DFT results

Compound, Space group, Functional, Formation enthalpy [eV/atom]
intermetallic CaLaPt2, Fm-3m, r2SCAN, -1.09
intermetallic CaMgIn, P-62m, r2SCAN, -0.42
F5 H1 K6, C2/m, r2SCAN, -2.49
FeRhAu2, P4mm, r2SCAN, -0.02
yttrium palladium gallium germanide Y2Pd4Ga3Ge, P-4m2, r2SCAN, -0.82
At2 Li5 N1, Immm, r2SCAN, -0.83
barium magnesium platinum germanide Ba2MgPt4Ge3, P-4m2, r2SCAN, -0.82
Y2Pd2Pt4Si, I4/mmm, r2SCAN, -1.03
ordered In0.75Al1.25O3, Ia-3d, r2SCAN, -2.71
intermetallic NbIr2Zn, I4/mmm, r2SCAN, -0.57
potassium lithium terbium chloride K2LiTbCl6, P21/c, r2SCAN+rVV10, -2.46
sodium lithium vanadium oxide Na2LiVO4, Pmn21, r2SCAN, -2.39
As1 I1 Se1, P21/c, r2SCAN+rVV10, -0.18
K2YbP4O12, I-4, r2SCAN, -2.57
C12H8N2O4Se, C2/c, r2SCAN+rVV10, -0.02
C13H15ClO, P-1, r2SCAN+rVV10, -0.14